First-principles data

We ran PBE on W₆ReMo (No. 47) (superlattice with 2/2 periodicity) and found that its mean Re–neighbor distance (14 nearest neighbors) is 2.939 Å.